[rev-vdW-DF2] a parallel bilayer of MoSi2N4 in AbBcBbA BcCaCcB stacking, under a vertical pressure of 2 GPa, sites lettered from the bottom, anions in capitals (remark: not checked against measurements): interlayer distance between facing atomic planes = 2.829 Å, potential step (top vacuum minus bottom vacuum) = 199.9 mV, interlayer shear mode (SM) frequency for rigid layers = 22.2 1/cm, out-of-plane rigid-layer mode frequency = 42.8 1/cm, site-averaged interlayer electrostatic potential difference φ_upper − φ_lower = 195.1 mV
[PBEsol on HSE06 geometries] monoclinic hafnium dioxide in P21/c, Ba_Hf–Li_i complex, charge state 0, total spin 1/2, approximate point group C1 (remark: this charge is never the stable one): summed spin population Σρ(Ba) = 0.02 electrons, summed spin population Σρ(Hf) = -0.01 electrons, summed spin population Σρ(Li) = 0.00 electrons, summed spin population Σρ(O) = 1.00 electrons
[G0W0 from r2SCAN + r2SCAN relaxation energies] rutile germanium oxide, Pd_i defect (remark: a lower state may be missing; less sure for a partly filled d or f shell; an unsure finite-size correction; the host's gap may be too narrow; not converged with the cell's size; not checked against measurements): transition level (+4/+3) above Ev = 0.67 eV, triple donor level (+3/+2) above Ev = 1.90 eV
[r2SCAN on HSE06 geometries] corundum (aluminium oxide), C_O–Y_Al complex, charge +1, spin 1/2, about C1 symmetry, nucleus: O with 3 Al at 1.83 to 2.12 Å and 1 Y at 2.22 Å, 2.57 Å from the atom with the most spin (remark: a lower, rearranged state exists): nuclear quadrupole coupling constant of ¹⁷O = 2.68 MHz, local spin population from Voronoi analysis = 0.046 electrons